DFT results

With r2SCAN+U, we obtain for tetragonal Sr<sub>2</sub>TiVO<sub>6</sub> (strontium titanium vanadium oxide) in I4/mmm a minimum optical vibrational frequency of -51 cm^-1.
Calculations on triclinic Cs<sub>2</sub>I<sub>4</sub>O<sub>11</sub> in P1 (temperature: 300) with Boltzmann equation in PET-MAD, on a structure that the potential relaxed and DFT didn't yield an orientationally averaged κ<sub>ph</sub> at T = 300 K from the BTE with MLIP force constants of 0.61 W/(m K), a lattice contribution to the thermal conductivity at 300 K, maximum over all directions (Boltzmann transport, machine-learnt potential) of 0.80 W/(m K), a lowest directional lattice thermal conductivity at 300 K from the Boltzmann transport equation with a machine-learning interatomic potential of 0.45 W/(m K), a κ<sub>ph</sub> anisotropy ratio (max/min, 300 K, MLFF + BTE) of 1.79, an orientation-averaged phonon thermal conductivity at 300 K excluding phonon-isotope scattering (BTE with MLIP force constants) of 0.62 W/(m K) and an average phonon broadening relative to mode frequency at 300 K from the BTE with a machine-learning force field of 7.85 %.
Calculations on orthorhombic KTe<sub>2</sub> (potassium telluride) in Imm2 with r2SCAN+rVV10 yield a ΔH<sub>f</sub> of -0.67 eV atom⁻¹.
Calculations on the (210) surface of monoclinic Rh<sub>4</sub>Pd<sub>6</sub>CdSi<sub>5</sub> (rhodium palladium cadmium silicide) in Pm with PBEsol yield a surface energy σ of 1.70 J m-2.
With HSE06, we obtain for orthorhombic ScTi<sub>2</sub>Co<sub>2</sub>Sb<sub>3</sub> (scandium titanium cobalt antimonide) in Pmn2<sub>1</sub> a calculated band-gap energy of 0.29 eV.
Calculations on triclinic Al<sub>2</sub>Sc<sub>5</sub>LuLa<sub>8</sub>O<sub>24</sub> in P-1 with HSE06 yield a calculated E<sub>gap</sub> with SO coupling of 5.92 eV.
With r2SCAN, we obtain for rhombohedral Zn-Al compound ZnAl in R-3m a ΔH<sub>f</sub> of 0.02 eV atom⁻¹.
Calculations on tetragonal strontium metatantalate (SrTa<sub>2</sub>O<sub>6</sub>) in P4/mmm with r2SCAN yield a density of 7.35 g/cc, an energy relative to competing phases of 27 meV atom⁻¹ and a cohesive energy E<sub>c</sub> of 7.13 eV atom⁻¹.